With DFT (PBEsol), we obtain for Na substituting for Ti in Ti3Al in P63/mmc (1 in 18) (remark: doubtful) a net magnetic moment of the simulation cell (spin only) of 0.431 μB and a maximum site-projected spin moment of 0.176 μB.

With DFT (r2SCAN), we obtain for the point defect As_S in LiAgAl₂S₄ in I4̄, #82 (1 in every 16 substituted) a net magnetic moment of the simulation cell (spin only) of 1 μB and a maximum site-projected spin moment of 0.335 μB.

With DFT (PBEsol), we obtain for the point defect Zn_In in Na₅InS₄ in P2₁/m, #11 (1 in every 4 substituted) (remark: doubtful: the moment doesn't fit the electron count, so bands are partly filled on this k-mesh) a net magnetic moment of the simulation cell (spin only) of 0.750 μB and a maximum site-projected spin moment of 0.163 μB.

With DFT (r2SCAN), we obtain for the point defect Ag_Cd (site 3 of 4) in MgCd₄ZnTe₆ in P3m1, #156 (1 in every 12 substituted) (remark: doubtful: the moment doesn't fit the electron count, so bands are partly filled on this k-mesh) a net magnetic moment of the simulation cell (spin only) of 0.502 μB and a maximum site-projected spin moment of 0.064 μB.

Calculations on Bi substituting for Mg (6-fold site) in Mg2TiO4 in P4122 (1 in 8) with DFT (PBEsol) yield a net magnetic moment of the simulation cell (spin only) of 0.999 μB and a maximum site-projected spin moment of 0.364 μB.

Calculations on the point defect In_P× (site 1 of 2) in In₃AlP₃As in Cm, #8 (32-atom supercell) with DFT (PBEsol) (remark: doubtful: the moment doesn't fit the electron count, so bands are partly filled on this k-mesh) yield a net magnetic moment of the simulation cell (spin only) of 0.602 μB and a maximum site-projected spin moment of 0.071 μB.

With DFT (r2SCAN), we obtain for the point defect Fe_Mo in wolframite-type NiMoO₄ (1 in every 4 substituted) (remark: not the ground state) a net magnetic moment of the simulation cell (spin only) of 10 μB and a maximum site-projected spin moment of 2.542 μB.

With DFT-LDA, we obtain for a neutral O interstitial in AgInGeO4 in I-4 (28-atom cell) (remark: doubtful: the moment doesn't fit the electron count, so bands are partly filled on this k-mesh) a net magnetic moment of the simulation cell (spin only) of 0.597 μB and a maximum site-projected spin moment of 0.135 μB.

Calculations on the point defect V_Cr× (next to 8 Al and 6 Cr) in CrAl in Pnma, #62 (32-atom supercell) with BLYP (remark: doubtful: the moment doesn't fit the electron count, so bands are partly filled on this k-mesh) yield a net magnetic moment of the simulation cell (spin only) of 4.996 μB and a maximum site-projected spin moment of 1.857 μB.

Calculations on the point defect Cd_Si in Ba₃SiO₅ in I4/mcm, #140 (1 in every 4 substituted) with DFT (PBEsol) yield a net magnetic moment of the simulation cell (spin only) of 2 μB and a maximum site-projected spin moment of 0.279 μB.

With DFT (r2SCAN), we obtain for the point defect V_Sb× (8-fold site) in RbMg₄Sb₃ in R3̄m, #166 (32-atom supercell) (remark: doubtful) a net magnetic moment of the simulation cell (spin only) of 1 μB.

Calculations on the point defect Ti_Cd in wurtzite CdS (12.5% Ti doping) with WC yield a net magnetic moment of the simulation cell (spin only) of 1.905 μB and a maximum site-projected spin moment of 1.556 μB.